{"formula": "GeH2(SiH3)-H + OH⁻ (aqueous Ge-H cleavage, SiGe cluster model)", "case": "3 additional explicit water molecules, 1 M etchant, direct pathway without adduct formation", "xc": "DLPNO-CCSD(T)/CBS//B3LYP-D4 plus ωB97M-V/SMD solvation", "remark": "this method missed its lab check; no saddle was found, so a constrained structure stands in for it", "TS1 Gibbs energy minus the sum of the isolated reactant Gibbs energies (Ge-O formation, Ge-H scission, T = 25 °C) [kJ mol⁻¹]": 132.9}
{"formula": "hydrolytic cleavage of the silicon–oxygen bond of the SiO2 model compound SiF3-OSi(OH)F2 by H2O in an aqueous medium", "case": "neat H₂O, associative path, 3 added explicit H₂O", "xc": "LC-ωPBE-D3(BJ)/SMD//B3LYP-D4", "remark": "this method missed its lab check; no saddle was found, so a constrained structure stands in for it; in ωB97M-V/SMD it lies below a neighboring minimum, so is no barrier from that side", "Gibbs energy of activation Δ‡G for TS1 measured from the isolated reactants (formation of the Si-O bond, 25 °C) [kJ mol⁻¹]": 11.1}
{"formula": "HCl-mediated Si–O bond scission in the SiO2 model cluster Si(OSiH3)2F-OSiH3 in water", "case": "extra explicit H2O: 3, etchant: 1 mol/L, preassociated, mechanism: associative", "xc": "LC-ωPBE-D3(BJ)/SMD//B3LYP-D4", "remark": "this method missed its lab check; in ωB97M-V/SMD it lies below a neighboring minimum, so is no barrier from that side", "Gibbs energy of activation Δ‡G for TS1 measured from the isolated reactants (formation of the Si-Cl bond, 25 °C) [kJ mol⁻¹]": 77.3}
{"formula": "hydrolytic Si–F bond cleavage by aqueous acid (H3O⁺) in the SiH(SiH3)2–F cluster model of halogen-etched Si", "case": "3 additional explicit H₂O, etchant at 1 mol L⁻¹, associative reaction path", "xc": "ωB97M-V/SMD//B3LYP-D4", "remark": "this method missed its lab check; no saddle was found, so a constrained structure stands in for it; probably too high, as the hydronium must stay beside the bond", "Gibbs energy of activation Δ‡G for TS1 measured from the isolated reactants (formation of the Si-O bond, 25 °C) [kJ mol⁻¹]": 71.8}
{"formula": "OH⁻ attack on a Ge(SiH3)3-SiH3 cluster representing SiGe with Ge–Si bond rupture in aqueous medium", "case": "3 additional explicit water molecules, 1 M etchant, direct pathway without adduct formation", "xc": "LC-ωPBE-D3(BJ)/SMD//B3LYP-D4", "remark": "this method missed its lab check; in ωB97M-V/SMD it lies below a neighboring minimum, so is no barrier from that side", "TS1 Gibbs energy minus the sum of the isolated reactant Gibbs energies (Ge-O formation, Ge-Si scission, T = 25 °C) [kJ mol⁻¹]": 131.2}
{"formula": "the aqueous cleavage of the Si-H bond of Si-H at a corner of a ten-atom cage cut from silicon and capped with H, as on a (111) face (a cluster model of silicon) by water", "case": "3 further explicit waters, in pure water, associative path", "xc": "LC-ωPBE-D3(BJ)/SMD//B3LYP-D4", "remark": "this method missed its lab check; in ωB97M-V/SMD it lies below a neighboring minimum, so is no barrier from that side", "ΔG‡(TS1) relative to separated reactants (Si–O formation + 2 H transfers, 25 °C) [kJ mol⁻¹]": 120.5}
{"formula": "aqueous oxidation of the Si-H bond of Si(OSiH3)3-H (a cluster model of silicon's native oxide) by H2O2 with HF", "case": "3 additional explicit water molecules, 1 M preassociated etchant, stepwise oxidation", "xc": "ωB97M-V/SMD//B3LYP-D4", "remark": "this method missed its lab check; in ωB97M-V/SMD it lies below a neighboring minimum, so is no barrier from that side", "Gibbs free energy of the first transition state (Si-O bond formation and H transfer) relative to the separated reactants at 25 °C [kJ mol⁻¹]": 78.6}
{"formula": "the aqueous cleavage of the Si-N bond of SiF3-N(SiH3)2 (a cluster model of silicon nitride) by F⁻ with NH4⁺", "case": "3 further explicit waters, etchant at 1 mol/L, its parts already together, associative path", "xc": "r²SCAN-D4/SMD//B3LYP-D4", "remark": "this method missed its lab check; no saddle was found, so a constrained structure stands in for it; in ωB97M-V/SMD it lies below a neighboring minimum, so is no barrier from that side", "Gibbs energy of activation Δ‡G for TS1 measured from the isolated reactants (formation of the Si-F bond, 25 °C) [kJ mol⁻¹]": 24.2}
{"formula": "aqueous oxidation of the Si-H bond of SiH-H on an edge of a ten-atom cage cut from silicon and capped with H, as on a (100) face (a cluster model of silicon) by H2O2", "case": "microsolvated by 3 additional H2O, c(etchant) = 1 mol/L, oxidation in multiple steps", "xc": "LC-ωPBE-D3(BJ)/SMD//B3LYP-D4", "remark": "this method missed its lab check; in ωB97M-V/SMD it lies below a neighboring minimum, so is no barrier from that side", "ΔG‡(TS1) relative to separated reactants (Si–O formation + 2 H transfers, 25 °C) [kJ mol⁻¹]": 106.1}
{"formula": "the aqueous cleavage of the Si-O bond of Si(OSi(OH)3)2(OH)-OSi(OH)3 (a cluster model of SiO2) by water", "case": "3 further explicit waters, in pure water, associative path", "xc": "r²SCAN-D4/SMD//B3LYP-D4", "remark": "this method missed its lab check; in ωB97M-V/SMD it lies below a neighboring minimum, so is no barrier from that side", "Gibbs free energy of the first transition state (Si-O bond formation and H transfer) relative to the separated reactants at 25 °C [kJ mol⁻¹]": 58.2}
{"formula": "rupture of the Si–N linkage of SiF3–NHSiH3 (a molecular model of silicon nitride) by HF and H3O⁺ acting together in water", "case": "extra explicit H2O: 3, etchant: 1 mol/L, preassociated, mechanism: associative", "xc": "PBE0-D3(BJ)/SMD//B3LYP-D4", "remark": "this method missed its lab check; the vibrations don't confirm a saddle", "Gibbs free energy of the first transition state (Si-F bond formation and H transfer) relative to the separated reactants at 25 °C [kJ mol⁻¹]": 39.4}
{"formula": "Si–Si bond cleavage in the SiGe cluster model SiH2(OH)-Si(SiH3)2GeH3 by HF2⁻ in aqueous solution", "case": "3 additional explicit H₂O, etchant at 1 mol L⁻¹, associative reaction path", "xc": "ωB97M-V/C-PCM//B3LYP-D4", "remark": "this method missed its lab check; no saddle was found, so a constrained structure stands in for it", "ΔG‡(TS1) relative to separated reactants (Si–O formation + 2 H transfers, 25 °C) [kJ mol⁻¹]": 83.6}
{"formula": "HF2⁻ attack on a Hf(OH)3-OHf(OH)3 cluster representing HfO2 with Hf–O bond rupture in aqueous medium", "case": "no further explicit waters, etchant at 1 mol/L, a path on which the metal first binds the new group", "xc": "ωB97M-V/SMD//B3LYP-D4", "remark": "this method missed its lab check; in ωB97M-V/SMD it lies below a neighboring minimum, so is no barrier from that side; includes the metal's uptake of water; the metal may hold too few waters; with so few waters the separated reactants lie too high, so the etchant seems too reactive; forms with a further bridge, which can be much lower, were left out", "Gibbs free energy of the first transition state (Hf-F bond formation and H transfer) relative to the separated reactants at 25 °C [kJ mol⁻¹]": 3.3}
{"formula": "Si(OH)F2-H + HO2⁻ reaction (Si–H oxidation in water)", "case": "microsolvated by 3 additional H2O, c(etchant) = 1 mol/L, oxidation in multiple steps", "xc": "r²SCAN-D4/SMD//B3LYP-D4", "remark": "this method missed its lab check; the vibrations don't confirm a saddle", "Gibbs energy of activation Δ‡G for TS1 measured from the isolated reactants (formation of the Si-O bond, 25 °C) [kJ mol⁻¹]": 16.7}
{"formula": "HF2⁻ attack on a SiH2F-GeH3 cluster representing SiGe with Si–Ge bond rupture in aqueous medium", "case": "3 additional explicit H₂O, etchant at 1 mol L⁻¹, associative reaction path", "xc": "r²SCAN-D4/SMD//B3LYP-D4", "remark": "this method missed its lab check; no saddle was found, so a constrained structure stands in for it", "Gibbs energy of activation Δ‡G for TS1 measured from the isolated reactants (formation of the Si-F bond, 25 °C) [kJ mol⁻¹]": 30.4}
{"formula": "OH⁻ attack on an In(OH)2(H2O)-SbH2 cluster representing InSb with In–Sb bond rupture in aqueous medium", "case": "1 M etchant, +3 explicit H2O, hydrolytic cleavage", "xc": "ωB97M-V/C-PCM//B3LYP-D4", "remark": "this method missed its lab check; no saddle was found, so a constrained structure stands in for it; includes the metal's uptake of water; the metal may hold too few waters", "TS1 Gibbs energy minus the sum of the isolated reactant Gibbs energies (In-O formation, In-Sb scission, T = 25 °C) [kJ mol⁻¹]": 40.4}
{"formula": "HF2⁻ attack on a GeH2(OH)-SnH3 cluster representing GeSn with Ge–Sn bond rupture in aqueous medium", "case": "3 additional explicit water molecules, 1 M etchant, direct pathway without adduct formation", "xc": "PBE0-D3(BJ)/SMD//B3LYP-D4", "remark": "this method missed its lab check; no saddle was found, so a constrained structure stands in for it", "TS1 Gibbs energy minus the sum of the isolated reactant Gibbs energies (Ge-F formation, Ge-Sn scission, T = 25 °C) [kJ mol⁻¹]": 104.3}
{"formula": "GeH(GeH3)F-H oxidation at the Ge-H bond (Ge cluster model, oxidant: H2O2, solvent: water)", "case": "microsolvated by 3 additional H2O, c(etchant) = 1 mol/L, oxidation in multiple steps", "xc": "LC-ωPBE-D3(BJ)/SMD//B3LYP-D4", "remark": "this method missed its lab check; in ωB97M-V/SMD it lies below a neighboring minimum, so is no barrier from that side", "ΔG‡(TS1) relative to separated reactants (Ge–O formation + 2 H transfers, 25 °C) [kJ mol⁻¹]": 63.5}
{"formula": "aqueous oxidation of the Si-Si bond of Si(OH)-Si across the dimer of a nine-atom cage cut from Si(100) and capped with H (a cluster model of silicon) by H2O2", "case": "microsolvated by 3 additional H2O, c(etchant) = 1 mol/L, oxidation in multiple steps", "xc": "ωB97M-V/SMD//B3LYP-D4", "remark": "this method missed its lab check; in ωB97M-V/SMD it lies below a neighboring minimum, so is no barrier from that side", "Gibbs free energy of the first transition state (Si-O bond formation and H transfer) relative to the separated reactants at 25 °C [kJ mol⁻¹]": 74.0}
{"formula": "the aqueous cleavage of the Ge-Ge bond of GeF3-GeH3 (a cluster model of germanium) by F⁻", "case": "3 further explicit waters, etchant at 1 mol/L, associative path", "xc": "PBE0-D3(BJ)/SMD//B3LYP-D4", "remark": "this method missed its lab check; no saddle was found, so a constrained structure stands in for it; in ωB97M-V/SMD it lies below a neighboring minimum, so is no barrier from that side", "Gibbs energy of activation Δ‡G for TS1 measured from the isolated reactants (formation of the Ge-F bond, 25 °C) [kJ mol⁻¹]": 35.6}
{"formula": "the aqueous cleavage of the Si-O bond of Si(OH)2F-OSiH3 (a cluster model of SiO2) by acid hydrolysis with H3O⁺", "case": "1 further explicit water, etchant at 1 mol/L, associative path", "xc": "DLPNO-CCSD(T)/CBS//B3LYP-D4 plus ωB97M-V/SMD solvation", "remark": "this method missed its lab check; in ωB97M-V/SMD it lies below a neighboring minimum, so is no barrier from that side; with so few waters the separated reactants lie too high, so the etchant seems too reactive", "Gibbs free energy of the first transition state (Si-O bond formation and H transfer) relative to the separated reactants at 25 °C [kJ mol⁻¹]": 76.2}
{"formula": "aqueous cleavage of the Ge-Ge bond of GeH2(GeH3)-GeH3 (a cluster model of germanium) by water (helped by ethylenediamine)", "case": "3 additional explicit water molecules, 1 M etchant, direct pathway without adduct formation", "xc": "LC-ωPBE-D3(BJ)/SMD//B3LYP-D4", "remark": "this method missed its lab check; no saddle was found, so a constrained structure stands in for it", "Gibbs energy of the first transition state relative to the separated reactants (Ge-O forms, Ge-Ge breaks and 2 H transfers, 25 °C) [kJ/mol]": 129.1}
{"formula": "hydrolytic Si–Br bond cleavage by aqueous acid (H3O⁺) in the SiH(SiH3)2–Br cluster model of halogen-etched Si", "case": "3 additional explicit H₂O, etchant at 1 mol L⁻¹, associative reaction path", "xc": "ωB97M-V/SMD//B3LYP-D4", "remark": "this method missed its lab check; no saddle was found, so a constrained structure stands in for it; probably too high, as the hydronium must stay beside the bond", "Gibbs energy of activation Δ‡G for TS1 measured from the isolated reactants (formation of the Si-O bond, 25 °C) [kJ mol⁻¹]": 54.6}
{"formula": "the aqueous cleavage of the Si-N bond of Si(SiH3)(NH2)2-NHSiH3 (a cluster model of silicon-rich nitride) by H3PO4", "case": "3 further explicit waters, etchant at 1 mol/L, associative path", "xc": "ωB97M-V/C-PCM//B3LYP-D4", "remark": "this method missed its lab check; no saddle was found, so a constrained structure stands in for it", "Gibbs free energy of the first transition state (Si-O bond formation and H transfer) relative to the separated reactants at 25 °C [kJ mol⁻¹]": 28.1, "G(TS4) − G(separated reactants) for Si-N cleavage at 25 °C [kJ mol⁻¹]": -13.5}